Computed values

## Sc2Fe (P-1, #2), (11-1) surface plane
r2SCAN results
surface energy per unit area: 1.52 J/m2

## YCo2Cu3 (Cmmm, #65)
r2SCAN results
volume per atom: 14.2 Å3/atom

## Cs4(CN)I3 (Cm)
r2SCAN results
net magnetization: 0.00 μB per atom

## SiP2O7 (R-3, #148)
HSE06 results
calculated smallest direct band-gap energy E_g,dir: 8.71 eV